With DFT-HSE06, we obtain for BP (space group P63/mmc) (+1.5% biaxial strain in the (0001) plane) a calculated Eg of 1.24 eV. Experimentally, unstrained BP (adamantine, F-43m) has a band gap of 2.0 eV (300 K).
With DD-RSH-CAM, we obtain for monoclinic AgZnPS2O2 (space group C2) a calculated Eg of 4.22 eV.
Calculations on monoclinic POF (space group P2_1) (+2.4% strain applied along the [001] axis) with revM06 yield a calculated Eg of 7.19 eV.
Calculations on tetragonal SrCaSb (space group I4/mmm) with LAK yield a calculated Eg of 0.47 eV.